Simulation summary

wurtzite AlN with 16.7% Ca and 16.7% Si on the cation sublattice, stress-free, one quasi-random Al32Ca8Si8N48 cell, uniform polarization reversal through the layered hexagonal structure by r2SCAN+rVV10 => mean displacement of the anion sublattice relative to the cation sublattice 1.181 Å, Z* of an anion averaged over its travel -3.00 e
random zinc-blende GaAs0.75Sb0.25 alloy by r2SCAN => mean Bader charge per Ga atom 0.67 e, mean Bader charge per Sb atom -0.41 e, mean Bader charge per As atom -0.75 e
the gas-phase reaction Zr(CH3O)(MeCp)2(CH3) → Zr(cyclo[C(CH2)CHCHCHCH])(MeCp)(CH3) + CH3OH by r2SCAN+rVV10//PBE0-D3(BJ) (remark: not checked against measurements) => enthalpy of reaction at 298 K 228.2 kJ/mol
an adlayer of NO on N-terminated ε-TaN(10-11), 1.12 nm² cell by rev-vdW-DF2 => work function Φ at 3.6 nm⁻² 5.77 eV, mean Bader partial charge summed over each adsorbate, at 3.6 adsorbates per square nanometer -1.50 e, work function Φ at 4.5 nm⁻² 5.79 eV, mean Bader partial charge summed over each adsorbate, at 4.5 adsorbates per square nanometer -1.40 e
InAs (F-43m) with Mg on 1.56% of the In sites (2.8×10²⁰ cm⁻³), periodic array of neutral dopants, at the undoped r2SCAN+rVV10 lattice by r2SCAN (remark: not checked against measurements) => average relative lattice constant change expected on relaxing the supercell -0.048 %, linear lattice dilation per unit dopant density -1.73 Å^3, calculated ΔE_g from dopant-induced strain only 0.008 eV
Cu₂O(100) with bridging OH at an areal density of 5.6/nm², standing in for copper's native oxide, reaction [C6H6N]* + HfCl4 → Cl* + [C6H6N]HfCl3 at a full inhibitor layer of aniline (bound by aniline + OH* → C6H6N* + H2O; 4.2 per nm²), less one molecule per cell,, 1.43 nm² cell by r2SCAN+rVV10 (remark: not checked against measurements; a surface atom is drawn up, over an unknown barrier) => ΔE, separated reactants → separated products 0.40 eV
SiO2 (space group P3121), α-quartz structure, in shear on (01-11) along [2-1-10], other stresses relaxed by PBEsol (remark: not checked against measurements; the indices depend on the axes' setting, which may be turned 180° about c from the usual one) => engineering shear strain γ_m corresponding to the stress maximum 28 %
NiAl (space group Pm3̄m), step along [011] on the Al-terminated (100) surface, unreconstructed, one layer high, from the vicinal (2 -1 1) surface with terraces 4.0 Å wide, lowest-energy edge termination in PBEsol at midway chemical potentials, whose least coordinated atom is Al with 6 neighbours, stoichiometric by r2SCAN+rVV10 on rescaled PBEsol geometries (remark: rough, as it depends on the slab's thickness; such dipoles came out smaller than the few measured ones) => electric dipole moment of one repeat length of step (positive for work function change ΔΦ < 0) -0.007 D
In(OH)₂(H₂O)-SbH₂ + H₂O₂ reaction in water (In–Sb bond oxidation, cluster model of InSb), 3 further explicit waters, etchant at 1 mol/L, an alternative to the lowest path found, multistep oxidation by PBE0-D3(BJ)/SMD//B3LYP-D4 (remark: this method missed its lab check; the metal has fewer neighbors than in many solids, so may react far more easily than its film; the metal may hold too few waters; ωB97M-V's barriers on metals are below measured ones) => free energy of activation ΔG_act (25 °C, max. rise from reactants or any prior minimum) 101.3 kJ/mol
gas-phase reaction HF + Si(OCH3)(OSiH3)3 → Si(OH)(OSiH3)3 + CH3F, second reactant: a molecular model of a methoxy group; surface modeled: silica by ωB97X-D3(BJ) => reaction entropy change ΔS at 298 K and a pressure of 1 bar 15.5 J/(mol K), zero-point energy correction to the reaction enthalpy 3.4 kJ/mol
Ru₂Al₃ (space group I4/mmm), one O atom captured by the Al monovacancy, the lowest of the inequivalent Al sites by RPBE on rescaled r2SCAN geometries (remark: not checked against measurements) => log₁₀(N_vac/N_host) for a trapped O fraction of 0.5 at T = 100 °C -15.3, log₁₀(N_vac/N_host) for a trapped O fraction of 0.5 at T = 400 °C -8.8, log₁₀(N_vac/N_host) for a trapped O fraction of 0.5 at T = 800 °C -5.7
ZnO, Sc at the Zn position, charge +1, no free-carrier scattering, 1e20 defects/cm³ by HSE06 (partly with r2SCAN force constants) + T-matrix and Boltzmann transport (remark: the same calculation in r2SCAN missed its lab check on dopants that give free carriers) => average phonon-defect scattering rate at 1.5 THz due to the mass difference only 0.077 ns⁻¹, average phonon-defect scattering rate at 2 THz due to the mass difference only 0.26 ns⁻¹, average phonon-defect scattering rate at 3 THz due to the mass difference only 2.6 ns⁻¹, average phonon-defect scattering rate at 4 THz due to the mass difference only 7.6 ns⁻¹
the transition state of the gas-phase ligand exchange Ti(CH3)Cl3 + Si2H6 → TiHCl3 + CH3SiH2SiH3, singlet path by ωB97X-D3(BJ) => magnitude of ν_imag 286 cm-1, length of the additional Ti-Si bond between the two reactants 2.53 Å, Ti-Si Mayer bond order (extra bond between the reactants) 0.53, length of the additional Ti-H bond between the two reactants 2.14 Å, Ti-H Mayer bond order (extra bond between the reactants) 0.19, Hirshfeld charge of the first reactant fragment -0.13 e
I atom adsorbed on the Si/Ti-terminated (0001) surface of Ti₅Si₃ by r2SCAN+rVV10//rev-vdW-DF2 (remark: the same calculation in rev-vdW-DF2 missed its lab check on binding energies; run without spin, with rev-vdW-DF2's change with spin added; the program warned about an electronic state) => Gibbs adsorption energy within the harmonic approximation at 200 °C and 10 Pa -3.18 eV, Gibbs adsorption energy within the harmonic approximation at 300 °C and 10 Pa -2.97 eV, Gibbs adsorption energy within the harmonic approximation at 400 °C and 10 Pa -2.76 eV
amorphous HfO₂ with 6.7 OH per 100 Å² of surface, reaction Hf(NEtMe)4 → HfC12H32N4(H)* (in which the surface's O-H bond parts, with what it took from the surface in brackets; Hf(NEtMe)4 = tetrakis(ethylmethylamido)hafnium) at a full inhibitor layer of acetic acid (bound by AcOH + OH* → C2H3O2* + H2O; 6.7 per nm²), less one molecule per cell,, 1.19 nm² cell by r2SCAN+rVV10 (remark: not checked against measurements; crowded by its periodic images; one patch of a glass that a learned potential made) => E_a from the adsorbed state 0.79 eV
C on Si's site near the interface of nitrided SiO2 on 4H-SiC(11-20), 0.9 Å into the 4H-SiC from interface 2, at a site bonded to 1 C + 2 N + 1 O, Fermi level at the VBM of 4H-SiC, against graphite and Si by HISS (remark: one site in one model; not checked against measurements) => E_form(q = +1) 5.35 eV, E_form(q = 0) 5.66 eV, E_form(q = -1) 9.55 eV, E_form(q = -2) 13.91 eV